{"formula": "Fe1 Ni1 Pt2", "sg": "No. 123", "xc": "r²SCAN", "root mean square Fermi velocity [10⁵ m/s]": 6.17}
{"formula": "FePd3H", "sg": "Pm-3m", "xc": "r²SCAN", "root mean square Fermi velocity [10⁵ m/s]": 3.61, "majority-minus-minority spin difference in the squared Drude plasma frequency Δ(ω_p²) [eV²]": 0.0}